Calculated properties

formula & symmetry & case & functional & magnetic moment per atom [Bohr magnetons per atom] \\
\hline
MnH12TeO9 & R3 & at 3 GPa & PBEsol+U & 0.22 \\
Mn$_{2}$FeSi & P4/mmm & - & PBEsol+SOC & 1.39 \\
gadolinium orthovanadate & P4/nbm & - & SCAN+rVV10 & 1.17 \\
MnFe4 & C2/m & - & r2SCAN meta-GGA & 2.55 \\